Calculated properties

## Hf-site Si near the a-HfO$_2$/a-SiO$_2$ interface, 0.3 Å deep in the a-HfO$_2$ layer measured from interface 2, bonded to 7 O
HISS results
remark: one site in one model; a metastable level in HSE06; not converged with the cell's size; the same calculation in HSE06 missed its lab check
Fermi level above the amorphous HfO$_2$ VBM at which charge states -1 and -2 have equal formation energy: 5.32 eV